* BaY6Si3B6O24F2 [P3m1]: r²SCAN (remark: without LO-TO splitting) highest optical phonon frequency at Γ 1119 cm⁻¹
* WZ aluminum arsenide: r²SCAN powder SHG coefficient 13.2 pm/V, maximum SHG coefficient d for parallel pump and harmonic polarizations 26.7 pm/V, nonlinear optical Miller delta δ_M 0.035 pm/V
* HfSc2CaS6 [R3, no. 146]: HSE06 high-frequency relative permittivity 6.22, index of refraction 2.49, refractive index anisotropy (Δn) 0.016, reflectivity below the band gap 0.183, electronic polarizability volume 33.7 Å³ per formula unit
* IrSnGaS2 [Cm, no. 8]: r²SCAN largest electro-optic tensor element r_ij 5.40 pm/V, max. electro-optic FOM (n³r) 197 pm/V, maximum electro-optic figure of merit n³r/ε (ε along the field) 13.1 pm/V
* BeCdS2 [P-4m2, no. 115], at 600 K: r²SCAN wavenumber below which modes carry 50% of the heat in a polycrystal with 100 nm grains 82 cm⁻¹, wavenumber below which modes carry 90% of the heat in a polycrystal with 100 nm grains 234 cm⁻¹
* HfCrCuS4 [Imma, no. 74], at 600 K: r²SCAN single-grain lattice thermal conductivity κ_l (a axis, 100 nm grain) 2.2 W/(m·K), b-axis κ_ph within one 100 nm crystallite 2.3 W/(m·K), phonon thermal conductivity in the c direction inside one 100 nm grain 1.5 W/(m·K)
* Ti2NiRuSb2 [I-42d]: r²SCAN ordinary refractive index 4.435, n_c 4.454
* GaAlF6 [R-3], holes: r²SCAN + spin-orbit coupling (remark: The holes are so heavy that they may hop rather than move in bands, which the calculation assumes) absolute Seebeck coefficient S(T = 300 K) at doping level N = 1e+18 cm⁻³ 834 uV/K, absolute Seebeck coefficient S(T = 300 K) at doping level N = 1e+19 cm⁻³ 636 uV/K, absolute Seebeck coefficient S(T = 300 K) at doping level N = 1e+20 cm⁻³ 438 uV/K, absolute Seebeck coefficient S(T = 300 K) at doping level N = 1e+21 cm⁻³ 245 uV/K